First-principles data

r2SCAN on r2SCAN+rVV10 geometries run on Br-substituted 2H-MoSe2 (P63/mmc, 1.56% of Se replaced, N_Br = 5.0×10²⁰ cm⁻³), layered bulk, neutral dopants in a periodic supercell, undoped r2SCAN+rVV10 lattice parameters, without SOC (remark: not checked against measurements) finished: Fermi energy measured from the bottom of the conduction band for rigid filling of the undoped host bands with as many electrons = 0.110 eV, Fermi-level DOS of the undoped crystal in the rigid-band approximation (RBA) at the same electron density n = 7.2e+21 per eV per cm³